Formula & System & Method & Remark & Result \\
\hline
Hf$_{0.5}$Zr$_{0.5}$O$_2$:Gd (Pca2₁, 6.25% cation-site substitution, 1.56% of O sites vacant for charge balance) & (001)-oriented film at 0% epitaxial strain, biaxial, one Hf$_{15}$Zr$_{15}$Gd$_2$O$_{63}$ special quasirandom structure, uniform switching through the Pbcm phase, oxygen ions passing through the cation planes & DFT-PBEsol & not checked against measurements & ΔE$_{sw}$ (switching barrier) 147.6 meV per formula unit; relative energy of the reversed state (initial state = 0, dopants not redistributed) 3.5 meV per formula unit; spontaneous polarization P$_s$ (half the switched charge along c) 66.3 μC/cm² \\
NiF + H⁺ + 2e⁻ channel in the electron ionization of gas-phase NiHF & - & ωB97M-V//ωB97X-D3(BJ) & not checked against measurements & 0 K thermochemical threshold energy 16.21 eV \\
the aqueous cleavage of the Si-Cl bond of SiH(SiH3)2-Cl (a cluster model of silicon after a halogen's etch) by water (helped by HF) & 3 further explicit waters, etchant at 1 mol/L, associative path & r²SCAN-D4/SMD//B3LYP-D4 & this method missed its lab check & G$_{rel}$ of the reactant complex (RC) at 25 °C, with the infinitely separated reactants set to zero 32.7 kJ/mol; Gibbs free energy change for forming the intermediate adduct from the separated reactants at 25 °C 32.3 kJ/mol; G(TS2) − ΣG(isolated reactants) for Si–Cl bond breaking with 3 H transfers at 25 °C 26.5 kJ/mol; relative free energy of the product complex (PC) at 25 °C, with the sum of the isolated reactants set to zero 8.9 kJ/mol \\
isolated Rh atom on free-standing monolayer 1H-MoS$_2$ containing a tilt grain boundary of misorientation angle 21.8° made of 5- and 7-membered rings with Mo-Mo homoelemental bonds & - & rev-vdW-DF2 on r²SCAN+rVV10 geometries & not checked against measurements; leaving the opening costs more & permeation barrier across the sheet, referenced to the landing site 1.46 eV \\
the reaction Ru(C2H5)Cp(CO)2* → RuCp(CO)2* + C2H5* on Ru(0001) & - & optB88-vdW//rev-vdW-DF2 & this method puts whole depositions too far uphill & ΔE of reaction with adsorbates at infinite separation -1.01 eV \\
w-GaN:Y with Y at 4.17% of cation sites & stress-free, Ga$_{46}$Y$_2$N$_{48}$ SQS supercell, one configuration, monodomain & DFT-HSE06 & the same calculation in r2SCAN+rVV10 missed its lab check & piezoelectric charge constant d33 3.4 pm/V; piezoelectric charge constant d31 -1.7 pm/V; piezoelectric charge constant d15 -3.3 pm/V; substrate-clamped piezoelectric response d33,f along c 2.46 pm/V \\
cation-anion co-doped ZrO$_2$ (Ta on 3.12% of metal sites, N on 1.56% of anion sites) in the antipolar orthorhombic Pbca phase & fully relaxed, single Zr$_{31}$TaO$_{63}$N SQS & r²SCAN+rVV10 & not checked against measurements & smallest of the three pseudocubic lattice parameters 5.028 Å; intermediate axis length of the pseudocubic unit cell 5.082 Å; longest pseudocubic lattice constant 5.255 Å \\
gas-phase dissociation ZnMe2(NHMe2) → ZnMe(NHMe2) + CH3 & - & ωB97M-V//ωB97X-D3(BJ) & not checked against measurements & bond dissociation energy at 0 K 3.20 eV \\